DFT results

SrNiIrSn2 in P4/nmm by r²SCAN → d$_{NN}$(Ni–Sn) 2.56 angstrom, d$_{NN}$(Ir–Sn) 2.65 angstrom, d$_{NN}$(Sr–Ni) 3.38 angstrom
silver antimony disulfide (AgSbS$_2$) in Pnma by r²SCAN → d$_{NN}$(Sb–S) 2.44 angstrom, d$_{NN}$(Ag–S) 2.53 angstrom
Ba$_2$Au$_6$Ge in P-3m1 by r²SCAN → d$_{NN}$(Au–Ge) 2.75 angstrom, d$_{NN}$(Ba–Au) 3.33 angstrom
K$_3$Pr$_2$HoSe$_6$ in C2/m by r2SCAN+rVV10 → d$_{NN}$(Ho–Se) 2.88 angstrom, d$_{NN}$(Pr–Se) 2.98 angstrom, d$_{NN}$(K–Se) 3.26 angstrom
Pu(SO$_4$)(TeO$_3$) in P2$_1$/c by r2SCAN+rVV10 → d$_{NN}$(S–O) 1.46 angstrom, d$_{NN}$(Te–O) 1.86 angstrom, d$_{NN}$(Pu–O) 2.10 angstrom
C$_{34}$H$_{30}$N$_4$O$_{12}$ in P-1 by r2SCAN+rVV10 → d$_{NN}$(H–O) 0.97 angstrom, d$_{NN}$(C–H) 1.08 angstrom, d$_{NN}$(C–O) 1.22 angstrom, d$_{NN}$(C–N) 1.34 angstrom, d$_{NN}$(C–C) 1.37 angstrom
K2TmYO4 in P2/m by r²SCAN → d$_{NN}$(Tm–O) 2.26 angstrom, d$_{NN}$(Y–O) 2.29 angstrom, d$_{NN}$(K–O) 2.76 angstrom
monoclinic Li2Pb3US6 (lithium lead uranium sulfide) in C2/m by r²SCAN → d$_{NN}$(Li–S) 2.70 angstrom, d$_{NN}$(U–S) 2.71 angstrom, d$_{NN}$(Pb–S) 2.87 angstrom